- Ti2Ir2SnTe (space group No. 122): r2SCAN shear modulus 66 GPa, modulus of elasticity 175 GPa